Simulation summary

Q: What does r²SCAN give for Ba substituting for Rb in RbCaH2F (space group P4/mmm) (1 in 6)?
A: The substitution energy E_sub is 0.22 eV.

Q: What does TPSS give for Mo6VTa9 (space group Cm) (far pair)?
A: The DOS near EF (about ±0.4 eV) is 0.919 states/eV per atom.

Q: What does HSE give for hafnium-site tin (next to 2 S and 4 Se) in a sheet of Zr3Hf2S7Se3 (1 in 4)?
A: The ionization energy is 6.67 eV.

Task: estimate the GGA-PBEsol result for the (110) surface of VRuIrGa (space group F-43m) (6.4 Å film).
Answer: calculated band gap 0.00 eV

Q: What does HSE give for copper-site phosphorus in rhombohedral CuLaO3 (1 in 8) (remark: doubtful: the cells may differ in a second way, such as a distortion that only some of them made, so their differences needn't come from the stated change)?
A: The substitution energy E_sub is -9.44 eV.

Task: estimate the HISS result for the (100) face of PtTa5 (space group C2/m) (19.3 Å film).
Answer: work function φ 4.21 eV

Q: What does TASK give for Ga4Pd8Y (space group C2/m)?
A: The DOS near EF (about ±0.4 eV) is 0.359 states/eV per atom.

Task: estimate the r²SCAN result for zirconium-site sodium (18-fold site) in Ru12Zr2Si7 (space group P-6) (1 in 4).
Answer: DOS near EF (about ±0.4 eV) 0.808 states/eV per atom